Simulation summary

crystal & symmetry & functional & result \\
\hline
C17H17NO & P21 & r2SCAN+rVV10 & m*$_{DOS}$ (electrons) 5.9 m_0; effective density of states for electrons at room temperature 3.6e+20 cm⁻³; energy offset of the second conduction band from the first 0.02 eV; valence-band hole effective mass 8.9 m_0; valence band DOS mass 9.2 m_0; effective density of states at the valence band edge at room temperature 7e+20 cm⁻³ \\
ordered Cs$_{0.5}$Li$_{0.5}$PuS$_{2}$ & Cmcm, No. 63 & r2SCAN+rVV10 & depth of the other spin channel's band edge below the valence band maximum 1.76 eV; energy of the other spin channel's band edge above the conduction band minimum 0.91 eV \\
LaTiPO & P4/nmm & r2SCAN meta-GGA & interband contribution to ε$_{2}$ at 3 eV 6.2; interband contribution to ε$_{2}$ at 5 eV 8.3 \\
GaAuZr$_{4}$N$_{2}$ & P-6m2, No. 187 & r2SCAN meta-GGA & E$_{f}$ -1.24 eV/atom \\
Ga$_{3}$Rh$_{5}$ & Cmmm, No. 65 & r2SCAN meta-GGA & N(E$_{F}$) 0.55 per eV per atom \\
GaYBa & P4/nmm, No. 129 & r2SCAN meta-GGA & solar absorptance of an opaque sample 52 %; daylight transmission at 10 nm thickness 24 %; bandwidth of hyperbolic dispersion 0.00 eV; mean ε2 over 800–2500 nm (interband only, no Drude term) 18 \\
Yb$_{2}$SrSbBr$_{3}$ & P4/mmm, No. 123 & r2SCAN+rVV10 & energy separation between the two highest valence bands 0.00 eV \\
Ni$_{9}$La$_{2}$Ba & R-3m, No. 166 & r2SCAN meta-GGA & μ$_{0M}$ 0.098 T; spin polarization at the Fermi level -33 % \\
InCuZrHf & P4mm, No. 99 & r2SCAN meta-GGA & interband contribution to ε$_{2}$ at 3 eV 13; interband contribution to ε$_{2}$ at 5 eV 8.9 \\
Zn$_{5}$Sr & Pnma, No. 62 & r2SCAN meta-GGA & bandwidth of hyperbolic dispersion 0.00 eV; mean ε2 over 800–2500 nm (interband only, no Drude term) 37 \\
Pd$_{3}$RhSc$_{4}$ & P4/mmm, No. 123 & r2SCAN meta-GGA & unscreened Drude ħω_p 5.87 eV; lowest plasmon frequency 10.87 eV; localized surface plasmon resonance quality factor −ε$_{1}$/ε$_{2}$ at 633 nm 0.58; solar absorptance of an opaque sample 38 %; daylight transmission at 10 nm thickness 53 %; bandwidth of hyperbolic dispersion 0.00 eV \\
Ni$_{2}$EuSi$_{2}$ & I4/mmm, No. 139 & r2SCAN meta-GGA & average QTAIM atomic volume of Eu 17.3 Å3; average QTAIM atomic volume of Ni 14.1 Å3; average QTAIM atomic volume of Si 16.2 Å3 \\
PHSF$_{2}$ & P2$_{1}$/c, No. 14 & r2SCAN+rVV10 & E$_{f}$ -1.46 eV/atom \\
Ba$_{3}$H$_{5}$Cl & Cmcm, No. 63 & r2SCAN shifted to the HSE06 gap & a-axis refractive index at 589 nm 1.96; n (E ∥ b, λ = 589 nm) 1.95; c-axis refractive index at 589 nm 1.96 \\
CrMo$_{2}$Nb & F-43m, No. 216 & r2SCAN meta-GGA & average QTAIM atomic volume of Nb 14.6 Å3; average QTAIM atomic volume of Mo 16.9 Å3; average QTAIM atomic volume of Cr 12.7 Å3 \\
Li$_{5}$NBr$_{2}$ & Immm, No. 71 & r2SCAN meta-GGA & linear pressure coefficient of E$_{g}$ 97.9 meV/GPa; calculated volumetric deformation potential of the energy gap -2.71 eV; calculated dE_g^dir/d ln V -3.28 eV; bulk modulus B 27.6 GPa \\